{"formula": "AgAuS", "sg": "P21/m", "case": "-2% biaxial strain in the (100) plane", "xc": "vdW-DF-cx", "computed direct gap E_g,dir [eV]": 0.314}